First-principles data

(10-10) surface of AlN with one NH2 group bonded to each outermost aluminum and one hydrogen atom to each outermost nitrogen, band of the N-H stretch of NH bonded to Al and Hf (one mode per cell) at the reacting site after the step N-H* + Hf(NMe2)4 → N-Hf(NMe2)3* + HNMe2, 0.9 nm² surface cell / rev-vdW-DF2 (remark: the product may have lower forms) / mean bond length ⟨r⟩ of the stretching bonds: 1.033 Å
hydroxylated α-cristobalite SiO2(101) (single silanols, 4.9 OH/nm²), band of the Si-O stretch of OH bonded to Si (mixed with the motion of the slab's own bonds; one mode per cell) at the reacting site after the step O-H* + SiMe3Cl → O-SiMe2Cl* + CH4, 1.6 nm² surface cell / r2SCAN+rVV10 (remark: the product may have lower forms) / mean bond length ⟨r⟩ of the stretching bonds: 1.619 Å / longitudinal interatomic force constant (Cartesian IFC) of the bond: 28.4 eV/Å² / proportion of the band due to the named motion: 58 %